Simulation summary

## Pt6Cu3NiAl6 in I4mm
SOGGA11 results
remark: doubtful: it includes the strain energy of another functional's geometry
heat of formation: -0.5 eV per atom

## Fe2AlGe in Fm-3m, silicon substituting for germanium, site fraction 1/8
r²SCAN+rVV10 results
mean density of states in a window of roughly ±0.4 eV centred on EF: 0.748 states/eV per atom
spin polarisation of the electronic states near the Fermi level: -27.72 %
largest atomic spin magnetic moment: 0.195 Bohr magnetons

## ZrIrSi, (100) film, about 13 Å thick
MS-B86bl results
vacuum work function: 4.7 eV

## Mg2Ir3Zn3 in Amm2
r2SCAN results
lattice parameter a: 2.867 Å
lattice constant b: 11.83 Å
lattice parameter c: 7.008 Å

## Hf2Si in I4/mcm
HSE12s results
mean density of states in a window of roughly ±0.4 eV centred on EF: 0.317 states/eV per atom

## BaSnNb2O8(100) surface in C2/m, film thickness 4.5 Å
r2SCAN results
E_vac − E_VBM: 6.1 eV

## SrLaGaO4(100) surface in I4mm, film thickness 9.6 Å
GAM results
E_vac − E_VBM: 4.4 eV

## Co2Pt in I4_1/amd
PBEsol results
atomic volume: 12 Å^3/atom

## Pt2PdTe3Se3 in P31m
HSE06+D3(BJ) results
theoretical band gap: 0.0 eV

## Hf2ZrTiS8 in P3m1, neutral S vacancy (site 1 of 8), 36-atom cell, from the pure elements
rVV10 results
remark: doubtful: the cell isn't fully relaxed
formation energy: 3.5 eV

## CdZnSe2 in C2, neutral native zinc interstitial, supercell size: 36 atoms, reference: pure elements
HSE06 results
remark: doubtful: it includes the strain energy of another functional's geometry
formation energy: 2.5 eV

## TiCo3Al2 in Cmmm, (010) surface, 12.2 Å film
PBEsol results
E_surf: 2.3 J m-2

## In4NAs3 in P2_1, lead substituting for indium (site 2 of 4), site fraction 1/16
r²SCAN+SOC results
theoretical energy separation between the highest filled and lowest empty states: 0.000 eV

## Zr6SeS3 in Amm2
PET-MAD-S 1.6 (machine-learned potential) results
vt (polycrystal): 2.769 km s⁻¹
ΘD (elastic): 334.4 K

## InAlB4N6 in P3m1
MACE-MPA-0 (machine-learned potential) results
isotropic shear modulus μ (Hill approximation): 126.3 GPa
aggregate Young's modulus Y (VRH): 321.8 GPa
elastic constant C11: 438.1 GPa
elastic constant C12: 136.6 GPa
elastic constant C13: 147.2 GPa
elastic constant C33: 395.7 GPa

## Mn5FeCo4 in P4/mmm
MEAM (force field) results
isotropic shear modulus μ (Hill approximation): 37.93 GPa
aggregate Young's modulus Y (VRH): 106.0 GPa
elastic constant C11: 180.9 GPa
elastic constant C12: 173.4 GPa
elastic constant C13: 160.3 GPa
elastic constant C33: 203.6 GPa